Calculated properties

1. (101) face of α-cristobalite (SiO2) bearing 4.9 single silanols (≡Si–OH) per square nanometre, reaction Ta-O-H* + SiH3(NiPr2) → Ta-O-SiH3* + HNiPr2 (next cycle's ligand exchange; following O-H* + TaCl5 → O-TaCl4* + HCl and then O-TaCl4* + H2O → O-TaCl3(OH)* + HCl and then O-TaCl3(OH)* + H2O → O-TaCl2(OH)2* + HCl and then O-TaCl2(OH)2* + H2O → O-TaCl(OH)3* + HCl and then O-TaCl(OH)3* + H2O → O-Ta(OH)4* + HCl; the grafted Ta is bonded to one O and one OH of the surface), computational cell spanning 1.63 nm^2: RPBE//r²SCAN+rVV10 (remark: not checked against measurements) adsorption energy prior to reaction (negative values indicate binding) 0.27 eV, ΔE_rxn (separated reactants → separated products) -0.81 eV, ΔE (separated reactants → adsorbed products, before desorption) -0.27 eV, desorption energy of the gas-phase product -0.54 eV